First-principles data

According to DFT (r2SCAN), O_i at the 30° C-core Shockley partial in the basal plane of silicon carbide (P6₃mc) (4H polytype, Burgers vector 1/3⟨1-100⟩, line along ⟨11-20⟩, glide plane (0001), core structure: glide set, with its core atoms paired along the line, one defect per 12.3 Å of line) has a distance from O to its nearest atom (in the bulk, charge 0) of 1.41 Å, a Löwdin charge of O (in the bulk, charge 0) of -0.57 e and a relaxation volume (in the bulk, charge 0) of 10.0 Å³.